First-principles data

[RPBE on r2SCAN geometries] cubic Pt (space group Fm-3m), Sc on Pt's site at the coherent twin boundary on (111) (remark: not checked against measurements): segregation energy at the site closest to the fault plane (negative = bound) = -0.012 eV, E_seg at the most stable site near the fault, negative for binding = -0.079 eV
[harmonic transition-state theory on r2SCAN+rVV10//rev-vdW-DF2] splitting of adsorbed CH3OH into adsorbed CH3O and one hydrogen adatom on the nitrogen-terminated (10-11) plane of epsilon-phase TaN (remark: the same calculation in rev-vdW-DF2 missed its lab check on barriers): log10 k_fwd (s⁻¹) at 200 °C = 11.6, log10 k_fwd (s⁻¹) at 300 °C = 11.7, log10 k_fwd (s⁻¹) at 400 °C = 11.8, log10 of the reverse rate coefficient in s⁻¹ per surface site at 300 °C, for unit coverages of the reacting species = -4.9, log10 of the reactive sticking probability at 300 °C = 0.0
[r²SCAN] glassy InGaZnO4, O atom (bonded to 1 In and 3 Zn; 2.79 Å from the defect) at an O vacancy holding one H (charge -1; as H on metal; the missing O was bonded to 1 Ga and 3 Zn; nearest metals Zn at 1.8 Å, Zn at 1.9 Å, Zn at 2.0 Å, Ga at 3.0 Å and In at 3.3 Å) (remark: not checked against measurements; a learned potential made the glass; it may ionize in a larger cell; metals trap two of the electrons, and in HSE06 such forms are almost never as stable as charge +1; without the cell's charged background, about 0.2 eV higher per unit of positive charge; with the core hole its sign may differ): O 1s binding energy shift in the initial-state approximation, relative to the O mean in the pristine film = 0.14 eV, initial-state ΔBE(O 1s) vs. the same atom without the defect = 0.06 eV
[DD-r2SCAN + one-dimensional multiphonon theory with HSE06 coupling] monoclinic HfO2 (space group P2_1/c), gold interstitial, net spin 0 μB at charge +3 and 1 μB at charge +2 (remark: one charge is never the lowest (negative U); the host also self-traps holes; the repulsion is overstated; such values missed their lab check badly, and real capture can be far faster): direct MPE hole capture cross section at 300 K (initial charge +2) = 1.4e-23 cm²
[rev-vdW-DF2//r2SCAN+rVV10] otherwise unpassivated Si(001)-(2×1), reaction PH2* → PH* + H* (decomposition of an adsorbed fragment; the group's H moves to a surface Si atom that is two bonds from its site, and its P atom bonds to a surface Si atom that is two bonds from its site) at the two atoms of one dimer (Si-PH2 and Si-H), 2.36 nm² cell (remark: not checked against measurements; a bare dimer is flat rather than buckled in some state): ΔE_r to the product at the lowest-energy site found = -0.54 eV
[r²SCAN] the fcc Cu(111) / MnP-type NiSi(010) junction, listed from the bottom up, matched at 16:3 surface cells, strained by up to 2.4%, each crystal's close-packed rows turned from the last one's by 9° (remark: an idealized interface): Cu–NiSi interlayer spacing (Cu bottom, NiSi top) = 2.05 Å, shortest Cu-Si distance between the lower Cu and the upper NiSi = 2.25 Å, shortest Cu-Ni distance between the lower Cu and the upper NiSi = 2.39 Å
[r2SCAN on r2SCAN+rVV10 geometries] a-SiN:H with 20 at.% H (Si44N62H26 model), reaction Si-H + H2S → Si-SH + H2 of one molecule with one Si-H bond, at one 1.48 Å bond picked for a low transition state, with the attacked Si bonded to 1 H and 3 N, and the leaving H to 1 Si (remark: the same calculation in r2SCAN+rVV10 missed its lab check on reaction energies; the glass is a bond-switching model; other bonds change too): final-state energy relative to the free reactant molecule and pristine glass (by-product in the gas phase, negative if exoergic) = -0.28 eV
[transition-state theory on optB88-vdW//r2SCAN+rVV10] amorphous MoO3 with 4.1 OH per nm² (a model of molybdenum's native oxide), reaction Mo(NtBu)2(NMe2)2 → Mo(NtBu)2(NMe2)* + NMe2* (Mo(NtBu)2(NMe2)2 = bis(tert-butylimido)bis(dimethylamido)molybdenum), 1.46 nm² cell, gas at 10 Pa (remark: r2SCAN+rVV10 missed its lab check on sticking probabilities; an electron probably moves on adsorption; from a constrained structure, not a true saddle; its electronic state is in doubt; one patch of a glass that a learned potential made; the adsorbed molecule is an ion; the product can fall back, so it assumes a further step that takes 1 s; with estimated vibrations): log10(r_net / s⁻¹) per site at 150 °C, competing reactions neglected = -0.5, log10(r_net / s⁻¹) per site at 250 °C, competing reactions neglected = -1.3, log10(r_net / s⁻¹) per site at 350 °C, competing reactions neglected = -3.9, log10(r_net / s⁻¹) per site at 450 °C, competing reactions neglected = -6.1
[PBE0-D3(BJ)//ωB97X-D3(BJ)] gas-phase dissociative electron attachment e⁻ + Ta(SiMe3)F4 → Ta(SiMe3)F3⁻ + F (remark: not checked against measurements): thermochemical onset at 0 K = 4.97 eV
[a mean-field microkinetic model on optB88-vdW//rev-vdW-DF2 (worse than guessing on published processes)] ruthenium thermal ALD on Ru(0001), precursor Ru3(CO)12, second reactant O3, third reactant H2, doses: 10 Pa for 2 s then 100 Pa for 10 s then 100 Pa for 10 s, with 5 s purges (remark: this model missed its lab check; the model has no sink for the precursor's carbon, so any that stays limits growth): minimum ALD-window substrate temperature (50–400 °C scanned) = 75 °C
[r2SCAN on r2SCAN+rVV10 geometries] hydroxylated α-cristobalite SiO2(101) (single silanols, 4.9 OH/nm²), C atom (in C7H13HfN2; bonded to 3 H and N; one of 2 alike) of the adsorbed product of the step O-Hf(C5H5)(NMe2)2* + NH3 → O-Hf(C5H5)(NH2)(NMe2)* + HNMe2 (earlier: HfCp(NMe2)3 binds at O-H and loses NMe2 as HNMe2), coverage 0.61 per nm² (remark: the product may have lower forms): Bader atomic charge q(C) in the electronic ground state = 0.42 e, atoms-in-molecules (AIM) charge on C with the core vacancy present and its charge counted = -0.75 e, adsorbate's uptake of Bader electrons in response to core ionisation (overstates the charge transfer) = 0.10
[r2SCAN+rVV10 on rescaled PBEsol geometries] cubic Cu (space group Fm-3m), solute Ru on the (111) surface, unreconstructed, with the B step (close-packed, with a triangular microfacet), on the vicinal (332) surface with terraces 11.7 Å wide, one Ru per 7.6 Å of step, relative to Ru in place of a top-layer Cu atom in the terrace's middle (remark: not checked against measurements; relaxed with another moment than this method's): site energy of the solute embedded in the step edge in place of one copper atom = 0.41 eV, E_site (solute replacing top-layer Cu at the step foot) = -0.26 eV, site energy of the solute adsorbed at the step, with a bulk reservoir for the extra copper atom = 0.97 eV, site energy of the solute adsorbed on the terrace, with a bulk reservoir for the extra copper atom = 1.97 eV
[PBEsol on r2SCAN geometries] amorphous Ru50Ta50 with one Ta atom replaced by Mg, mean over sites (remark: not checked against measurements; a learned potential made the glass; only 2 sites gave a value; sites were chosen for an easy hop of the host's atom): binding energy with an adjacent tantalum vacancy, positive when binding is favorable = 0.09 eV, hopping barrier to a neighbouring vacant Ta site = 0.12 eV
[PBE0-D3(BJ)//ωB97X-D3(BJ)] gas-phase protolysis Ni(tmeda)Cl2 + N2H4 → Ni(NH2NH)(tmeda)Cl + HCl, tmeda: tetramethylethylenediamine (remark: the same calculation in ωB97M-V missed its lab check on transition metals' reaction enthalpies; a ground state's spin is unsure): enthalpy change of the reaction at 298 K = 141.5 kJ/mol
[r2SCAN-D4//PBE0-D3(BJ)] the gas-phase reaction SiF4(CO) → SiF4 + CO (remark: not checked against measurements; a ligand is only loosely held): BDE at 298 K = 3.2 kJ/mol
[ωB97M-V/SMD//B3LYP-D4] fifth transition state in the aqueous cleavage of the Si-O bond of Si(NH2)3-OSiH3 (a cluster model of silicon oxynitride) by HF with H3O⁺, 3 further explicit waters, etchant at 1 mol/L, its parts already together, associative path; at this point: H transfer: Wiberg bond order between the central Si and the leaving O = 0.46, IAO atomic charge at the Si centre = 1.80 e, IAO atomic charge on the departing O atom = -0.91 e